| compound | symmetry | theory | reflectance at a wavelength of 450 nm [%] | reflectance at a wavelength of 550 nm [%] | reflectance at a wavelength of 633 nm [%] | reflectance at a wavelength of 650 nm [%] |
|---|---|---|---|---|---|---|
| Ho7Rh3 | P6_3mc, no. 186 | r2SCAN meta-GGA | 51 | 49 | 53 | 54 |
| Tm6Zn23 | Fm-3m | r2SCAN meta-GGA | 59 | 61 | 61 | 62 |
| MgZr5Ru6 | Immm, no. 71 | r2SCAN meta-GGA | 49 | 47 | 51 | 51 |
| TaNbIn | I4mm, no. 107 | r2SCAN meta-GGA | 49 | 48 | 49 | 50 |